Simulation summary

compound & case & theory & remark & result \\
\hline
CCHCH$_{2}$CHC on Ir(111) & - & r2SCAN+rVV10//rev-vdW-DF2 & the same calculation in rev-vdW-DF2 missed its lab check & formation energy (against CH4(g) and H2(g)) 4.03 eV \\
Ir(cyclo[C(CHCH3)CHCHCHCH]) adsorbed on Al/Ir-terminated IrAl(110) & - & rev-vdW-DF2 & this method missed its lab check & formation energy (against Ir(s), CH4(g) and H2(g)) 6.79 eV \\
an O vacancy near the interface of amorphous Al2O3 on amorphous In3GaZn2O8 & 6.7 Å into the amorphous In3GaZn2O8 from interface 2, at a site bonded to 4 In, Fermi level at the VBM of amorphous In3GaZn2O8, against O2 molecules & HISS & one site in one model; the defect moves or rebonds away from this site; not converged with the cell's size; a lower structure may be missing; not checked against measurements & formation energy (charge +2) -4.17 eV \\
single H trapped at an O vacancy in amorphous In–Zn–O with an In:Zn cation ratio of 1:5 & mean over sites, Fermi level at the conduction band minimum, against ½O2 and ½H2 & HISS & a learned potential made the glass; not checked against measurements & formation energy (charge +1) 3.34 eV \\
PF2O adsorbed on Co(0001) & - & r2SCAN+rVV10//rev-vdW-DF2 & the same calculation in rev-vdW-DF2 missed its lab check & formation energy (against H2O(g), PH3(g), HF(g) and H2(g)) -3.13 eV \\
NiCp adsorbed on Al/Ni-terminated NiAl(110) precovered with 12.2 Al per nm² & 1.64 nm² cell & r2SCAN+rVV10//rev-vdW-DF2 & the same calculation in rev-vdW-DF2 missed its lab check on clean surfaces & formation energy (against Ni(s), CH4(g) and H2(g)) 4.44 eV \\
O vacancy near where SiO$_{2}$ meets the (11$\bar{2}$0) face of 4H-SiC & 4.4 Å into the amorphous SiO2 from interface 1, at a site bonded to 2 Si, Fermi level at the VBM of 4H-SiC, against O2 molecules & HISS & one site in one model; not checked against measurements & formation energy (charge 0) 4.93 eV \\
CHCHCHCHCH adsorbed on Ni/Si-terminated NiSi(010) (axes b < a < c) & - & rev-vdW-DF2 & this method missed its lab check; the surface itself rearranges & formation energy (against CH4(g) and H2(g)) 4.58 eV \\
cyclo[CH$_{2}$CH$_{2}$CHCHCH]/Al$_{3}$Ti(110) adsorption system (Al-terminated surface) & - & RPBE//rev-vdW-DF2 & the same calculation in rev-vdW-DF2 missed its lab check & formation energy (against CH4(g) and H2(g)) 6.01 eV \\
oxygen vacancy (V_O) close to the interface between amorphous SiO$_{2}$ and amorphous InGaZnO$_{4}$ & 4.3 Å into the amorphous InGaZnO4 from interface 2, at a site bonded to 4 Zn, Fermi level at the VBM of amorphous InGaZnO4, against O2 molecules & HISS & one site in one model; a nearby site is lower; a lower state of another sort isn't counted; not converged with the cell's size; a lower structure may be missing; not checked against measurements & formation energy (charge +2) -2.61 eV \\
Hf(HCl)NCl on the mixed hafnium/nitrogen-terminated HfN (100) surface & - & r2SCAN+rVV10//rev-vdW-DF2 & the same calculation in rev-vdW-DF2 missed its lab check; the program warned about an electronic state & formation energy (against Hf(s), HCl(g), NH3(g) and H2(g)) -3.37 eV \\
Mo(PF$_{3}$)$_{2}$ adsorbate on the silicon-terminated (112) face of tetragonal-phase MoSi$_{2}$ & - & RPBE//rev-vdW-DF2 & the same calculation in rev-vdW-DF2 missed its lab check & formation energy (against Mo(s), HF(g), PH3(g) and H2(g)) -3.73 eV \\
O at an interstitial site in amorphous In-Ga-Zn oxide (In:Ga:Zn = 3:1:1 at. ratio) & at a site where it rests at charge 0 as a peroxide ion, with O bonded to In at 2.23 Å, In at 2.26 Å, and O bonded to In at 2.08 Å, Ga at 2.14 Å, Fermi level at the conduction band minimum, against ½O2 & DD-PBE0 & a learned potential made the glass; not checked against measurements, and a related check on crystals missed; a single hole may be bound too weakly; one site in one model & formation energy (charge -1) 0.49 eV \\
SiBrI adsorbed on Si-terminated TiSi(210) (axes b < c < a) & - & RPBE//rev-vdW-DF2 & the same calculation in rev-vdW-DF2 missed its lab check & formation energy (against HBr(g), SiH4(g), HI(g) and H2(g)) -1.82 eV \\
CH$_{3}$CCHC(CH$_{3}$)O on the mixed aluminum/cobalt-terminated CoAl (110) surface & - & RPBE//rev-vdW-DF2 & the same calculation in rev-vdW-DF2 missed its lab check & formation energy (against CH4(g), H2O(g) and H2(g)) 6.14 eV \\
O interstitial near the amorphous Al$_{2}$O$_{3}$/amorphous InGa$_{3}$Zn$_{2}$O$_{8}$ interface & 0.9 Å into the amorphous InGa3Zn2O8 from interface 2, bonded to 1 Al + 1 In + 1 O at charge +2, bonded to 1 Ga + 1 In + 1 Zn at charge -2, Fermi level at the VBM of amorphous InGa3Zn2O8, against O2 molecules & HISS & one site in one model; not converged with the cell's size; not checked against measurements & formation energy (charge +2) -1.52 eV \\